When ordered NiGe0.25Si0.75 in Pm, no. 6 is calculated with SevenNet-l3i5 (machine-learned potential), the volume is 12.5 Å³/atom.

When a sheet of SnSe2 (+6% biaxial strain in its plane) is calculated with optB88-vdW, the electron affinity is 5.79 eV.

We ran DFT-LDA on ordered Si0.5Sn0.5 in P-3m1, no. 164 and found that its elastic constant C33 is 127.4 GPa and its elastic constant C44 is 23.67 GPa.

We ran GGA-PBE on lithium tantalum oxide (Li3TaO4) in Pmn21, no. 31 (+1% strain applied along the [001] axis) and found that its mean electron effective mass is 0.69 m_e.

We ran r²SCAN on PbFCl in P4/nmm, no. 129 (fixed BaFCl cell) and found that its mean distance to the nearest neighbour is 2.832 Å and its mean distance from the Pb site to its 4 nearest neighbours is 2.606 Å.

When SnSi2Ge3 in Cc, no. 9 is calculated with r²SCAN, the mean electron effective mass is 0.27 m_e.

We ran GGA-PBEsol on yttrium gallium nitride (YGaN2) in R-3m, no. 166 (fixed ScGaN2 cell) and found that its static dielectric constant is 29.0.

When a two-dimensional (2D) nanosheet of ordered InTe0.5Se0.5 is calculated with HSE, the calculated smallest direct gap is 2.341 eV.

When hafnium tungsten oxide (HfWO5) in I4mm, no. 107 is calculated with WC, the volume is 19.1 Å³/atom.

When indium gallium aluminum oxide (InGaAl2O6) in R3, no. 146 (-1.5% strain applied along the [11-20] axis) is calculated with SevenNet-0+D3(BJ) (machine-learned potential), the volume is 9.7 Å³/atom.

When Zr6PtGa2 in P-62m is calculated with SevenNet-0 (machine-learned potential) (remark: without LO-TO splitting), the highest zone-center phonon frequency is 188 cm-1.

We ran r²SCAN on CaPbSn2O6 in P4/mmm and found that its lowest optical phonon at the zone centre (negative if imaginary) is -121.8 cm⁻¹.

When VFe2 in P-3m1 is calculated with RPBE, the net magnetic moment is 0.71 μB/atom.

We ran PET-MAD-S 1.6 (machine-learned potential) on Al2PAs in P3m1 (-2% uniaxial strain along [0001]) and found that its volume is 21.5 Å³/atom.

When hafnium zirconium titanium oxide (HfZr2TiO8) in Pmm2, no. 25 (5 GPa) is calculated with SevenNet-l3i5+D3(BJ) (machine-learned potential), the volume is 10.7 Å³/atom.

We ran SevenNet-0 (machine-learned potential) on hafnium ruthenium nitride (HfRuN2) in P-6m2, no. 187 and found that its volume is 11.1 Å³/atom.